With DFT (r2SCAN), we obtain for an In atom (bonded to 5 O; to 6 O without the defect; 3.30 Å from the defect) at interstitial H (charge -1; as a hydroxyl; nearest metals Ga at 2.5 Å, In at 2.7 Å, In at 2.9 Å, In at 2.9 Å and Zn at 3.0 Å) in amorphous InGaZnO4 (remark: not checked against measurements; a learned potential made the glass; it may ionize in a larger cell; metals trap two of the electrons, and in HSE06 such forms are almost never as stable as charge +1; includes a lasting rearrangement of the glass; without the cell's charged background, about 0.2 eV higher per unit of positive charge; with the core hole its sign may differ) an initial-state ΔBE(In 1s) vs. the In mean in the defect-free film of 0.28 eV and an initial-state chemical shift of the In 1s XPS binding energy from the same atom's defect-free value of 0.31 eV.